HSE06 hybrid DFT gives an O vacancy near the interface of GeO2 on Ge(001) (0.6 Å into the amorphous GeO2 from interface 1, total charge 0, reaction: among the atoms of Ge-Ge + HCl, a step that breaks Ge-Ge and O-H and forms Ge-Cl, Ge-O, Ge-H and Ge-O) (remark: one path at one site in one model; may include a change elsewhere in the stack; not checked against measurements) an energy of the initial state relative to the neutral site alone and HCl in the gas of 1.00 eV and an energy of the final state relative to the neutral site alone and HCl in the gas of -0.68 eV. HSE06 hybrid DFT predicts that an unbroken Si–N bond near the interface of nitrided SiO$_2$ on (001) silicon (1.5 Å into the amorphous SiO2 from interface 1, total charge 0, reaction: Si-N + HCl → Si-Cl + H-N) (remark: one path at one site in one model; may include a change elsewhere in the stack; not checked against measurements) has an energy of the initial state relative to the neutral site alone and HCl in the gas of 1.02 eV, an energy of the transition state relative to the neutral site alone and HCl in the gas of 3.84 eV and an energy of the final state relative to the neutral site alone and HCl in the gas of 1.49 eV.